First-principles data

GGA-PBEsol gives the (110) surface of CsUAuTe3 in Cmcm (4.2 Å film) an average nearest-neighbor distance of 2.841 Å, a slab thickness d between the centres of the outermost atoms of 2.543 Å and a smallest interatomic separation of 2.623 Å. r²SCAN predicts that a (111)-oriented surface of C1 In2 Y6 in Fm-3m (22.4 Å film) has an average nearest-neighbor distance of 2.635 Å, a slab thickness d between the centres of the outermost atoms of 19.97 Å and a smallest interatomic separation of 2.377 Å. HSE predicts that a (11-20)-oriented surface of Ac1 K1 Se1 Te1 in R3m (7.0 Å film) has an average nearest-neighbor distance of 3.143 Å, a slab thickness d between the centres of the outermost atoms of 5.035 Å and a smallest interatomic separation of 2.934 Å. GGA-PBEsol predicts that the (010) surface of La2NiSn4 in Amm2 (6.8 Å film) has an average nearest-neighbor distance of 2.767 Å, a slab thickness d between the centres of the outermost atoms of 5.292 Å and a smallest interatomic separation of 2.411 Å. r²SCAN gives a (010)-oriented surface of Ni5 Ti1 in Cmmm (10.5 Å film) an average nearest-neighbor distance of 2.456 Å, a slab thickness d between the centres of the outermost atoms of 8.739 Å and a smallest interatomic separation of 2.435 Å. r²SCAN gives the (010) surface of Ba3NF3 in P21/m (10.0 Å film) an average nearest-neighbor distance of 2.591 Å, a slab thickness d between the centres of the outermost atoms of 8.490 Å and a smallest interatomic separation of 2.488 Å. GGA-PBEsol predicts that a (10-10)-oriented surface of In1 S2 Te1 in R-3m (4.4 Å film) has an average nearest-neighbor distance of 2.475 Å, a slab thickness d between the centres of the outermost atoms of 4.201 Å and a smallest interatomic separation of 2.386 Å. r²SCAN gives a (10-11)-oriented surface of Au4 Ga2 In1 in R-3m (10.9 Å film) an average nearest-neighbor distance of 2.614 Å, a slab thickness d between the centres of the outermost atoms of 9.336 Å and a smallest interatomic separation of 2.511 Å. r²SCAN predicts that a (100)-oriented surface of Ba1 Ga3 Pt1 in I4mm (8.9 Å film) has an average nearest-neighbor distance of 2.708 Å, a slab thickness d between the centres of the outermost atoms of 7.057 Å and a smallest interatomic separation of 2.516 Å. GGA-PBEsol gives a film with its surfaces parallel to the (10-10) planes of Cu1 Mg5 (about 9 Å thick ({11-20} on the underlying hexagonal axes), with Ag for the outermost Mg) an average nearest-neighbor distance of 2.650 Å, a geometric thickness (center to center of the outermost atoms) of 7.073 Å and a distance from a substituted site to the nearest host atom in the film of 2.618 Å. GGA-PBEsol gives a film with its surfaces parallel to the (100) planes of Fr2 I4 Sn1 (about 9 Å thick (on the ordered crystal's own axes), with Br for the outermost I) an average nearest-neighbor distance of 3.253 Å, a geometric thickness (center to center of the outermost atoms) of 5.911 Å and a distance from a substituted site to the nearest host atom in the film of 2.935 Å. HSE predicts that a (11-20)-oriented surface of I1 Li2 O6 Y1 in R-3 (5.1 Å film) has an average nearest-neighbor distance of 1.832 Å, a slab thickness d between the centres of the outermost atoms of 4.479 Å and a smallest interatomic separation of 1.782 Å.